Compound & Case & Theory & Remark & Result \\
\hline
vitreous Ta3N5 & one N2 molecule, lowest-energy interstitial site of one cell, centre 2.54 Å from the nearest pristine host atom, shortest contact with the host N···Ta 2.33 Å, static configuration & r2SCAN+rVV10 & a learned potential made the glass; bonds of the glass change; for the intact gas, which may also react with the glass & rigid-host harmonic ω_max of the guest 2390 cm-1; 2nd highest harmonic frequency of the guest (host atoms fixed) 380 cm-1; harmonic wavenumber ν̃ of the 3rd highest guest mode in a rigid glass matrix 350 cm-1; guest harm. vib. freq. (4th highest, glass fixed) 270 cm-1; guest harm. vib. freq. (5th highest, glass fixed) 250 cm-1; guest harm. vib. freq. (6th highest, glass fixed) 190 cm-1 \\
vitreous WO3 & one H2 molecule, single-cell bottleneck, center-to-nearest-atom distance 3.45 Å in the pristine glass, closest approach 3.09 Å between H and O, evaluated at the transition state & r2SCAN+rVV10 & a learned potential made the glass; its cells are open ones, with large voids; the top is approximate, as no saddle converged & rigid-host harmonic ω_max of the guest 4400 cm-1 \\
amorphous Nb2O5 & one Kr atom, at one cell's bottleneck, in a ring of 6 Nb and 6 O atoms, centred 2.06 Å from the nearest atom of the undisturbed glass, closest contact Kr to O 2.77 Å, at the transition state & r2SCAN+rVV10 & a learned potential made the glass; bonds of the glass change & rigid-host harmonic ω_max of the guest 170 cm-1; 2nd highest harmonic frequency of the guest (host atoms fixed) 150 cm-1 \\
vitreous MgSiO3 & one He atom, lowest-energy interstitial site of one cell, centre 2.76 Å from the nearest pristine host atom, shortest contact with the host He···O 2.77 Å, static configuration & r2SCAN+rVV10 & a learned potential made the glass & rigid-host harmonic ω_max of the guest 190 cm-1; 2nd highest harmonic frequency of the guest (host atoms fixed) 90 cm-1; harmonic wavenumber ν̃ of the 3rd highest guest mode in a rigid glass matrix 70 cm-1 \\